Simulation summary

formula	space group	functional	best power factor with electrons, as a mean over directions, by a model fitted to full matrix elements [μW/(cm K²)]
Zn4TeSe2S	I-42m	a model fitted to full electron-phonon transport (PBEsol, on bands fitted to HSE06's)	5.4